[r2SCAN+rVV10] BaSrCuGe (R3m), (11-20) facet, t_film = 8.6 Å: E_vac − EF = 2.7 eV
[DFT-PBEsol] WCoNi2Si5 (P3m1), (11-20) facet, t_film = 5.6 Å: E_vac − EF = 4.8 eV